GGA-PBE run on β-GaAlO3 finished: mean electron mass = 0.31 m_e
LDA run on HfSnS4 (P-3m1), at p = 0.5 GPa finished: mean electron mass = 0.41 m_e